1. SnHfGe2Si4O16 (C2): DFT (PBE) compression modulus 13 GPa
2. SnGeSTe (R3m): DFT (PBE) compression modulus 32 GPa
3. NaSbO2 (C2/c): MACE-MPA-0 (machine-learned potential) compression modulus 37 GPa
4. Ni4PtFe5 (P4/mmm): DFT (PBEsol) compression modulus 220 GPa
5. BiAg6SbSe6 (R3): PET-OMAD-S+D3(BJ) (machine-learned potential) compression modulus 34 GPa
6. In4P2AsSb (Pmm2): PET-MAD-S 1.6+D3(BJ) (machine-learned potential) compression modulus 58 GPa
7. Fe3PtNi2 (C2/m): EAM (force field) compression modulus 169 GPa
8. Zn4CdS5 (I-4m2): DFT (PBE) compression modulus 66 GPa
9. PbCdTe2 (R3m): PBE+D3(BJ) compression modulus 17 GPa
10. zinc-blende GaSb (F-43m): PET-MAD-S 1.6 (machine-learned potential) compression modulus 49 GPa [measured: bulk modulus 56.4 GPa]
11. GaInN2 (P-4m2): DFT (PBE) compression modulus 142 GPa
12. Pt2Pd4La9 (P1): SevenNet-l3i5 (machine-learned potential) compression modulus 46 GPa
13. Si3Ge5 (P-43m): DFT (PBEsol) compression modulus 78 GPa
14. InAgI4 (P2/m): PBE+D3(BJ) compression modulus 17 GPa
15. Co3LiNa2O6 (C2/m): DFT (PBE) compression modulus 141 GPa
16. Al2Ga3P3As2 (Cm): PET-MAD-S 1.6 (machine-learned potential) compression modulus 73 GPa
17. Be6Te5S (Cm): PET-MAD-S 1.6 (machine-learned potential) compression modulus 61 GPa
18. Ga2In2PSb3 (C2): PET-MAD-S 1.6+D3(BJ) (machine-learned potential) compression modulus 52 GPa
19. SnGaAl2Nb12 (Fm-3): PET-MAD-S 1.6 (machine-learned potential) compression modulus 132 GPa
20. B1 yttrium nitride: DFT (PBE) compression modulus 159 GPa
21. LaGe2NbO8 (I-4m2): DFT-LDA compression modulus 188 GPa
22. AlGaPSb (P2221): r2SCAN meta-GGA compression modulus 68 GPa
23. Zn2Li2PAs (R3m): PET-OMat-S (machine-learned potential) compression modulus 59 GPa
24. SnGe3S5Se3 (Cm): SevenNet-l3i5 (machine-learned potential) compression modulus 37 GPa
25. Ga2AlInAs2Sb2 (Pm): PET-OMAD-S (machine-learned potential) compression modulus 54 GPa
26. spinel Sc2ZnO4: DFT (PBE) compression modulus 148 GPa
27. NbTi2N3 (Immm): PET-OMat-S (machine-learned potential) compression modulus 280 GPa
28. HfWN2 (P-6): PET-OMat-S (machine-learned potential) compression modulus 283 GPa
29. diamond cubic Si (Fd-3m): DFT (PBE) compression modulus 89 GPa [measured: bulk modulus 99 GPa (experimental reference value)]
30. H5AsP2O10 (P-1): MACE-MPA-0+D3(BJ) (machine-learned potential) compression modulus 36 GPa
31. Re4Y2SiGeC2 (Amm2): PET-OMat-S (machine-learned potential) compression modulus 198 GPa
32. magnesium metasilicate (Ibam): SevenNet-0 (machine-learned potential) compression modulus 116 GPa [measured: MgSiO3 (orthorhombic): bulk modulus 107.12 GPa (single crystal, 298 K, isothermal, Hill average from single-crystal constants, Brillouin scattering)]